Computed values

With DFT-PBE, we obtain for the (001) surface plane of rock salt TiN (19.1 Å film) a density of electronic states g(E) within roughly 0.2 eV on either side of the Fermi level of 0.418 states/eV per atom. With DFT-PBEsol, we obtain for the (110) surface plane of cubic BeFeNiSi (F-43m) (9.5 Å film) (remark: doubtful) a density of electronic states g(E) within roughly 0.2 eV on either side of the Fermi level of 0.596 states/eV per atom. With DFT-r2SCAN, we obtain for the (001) surface plane of orthorhombic Ni3Sn2 (Pnma) (12.3 Å film) a density of electronic states g(E) within roughly 0.2 eV on either side of the Fermi level of 0.598 states/eV per atom. With DFT-r2SCAN, we obtain for a film with its surfaces parallel to the (11-20) planes of Li (about 8 Å thick, with Ag for the outermost Li) a density of electronic states g(E) within roughly 0.2 eV on either side of the Fermi level of 0.308 states/eV per atom.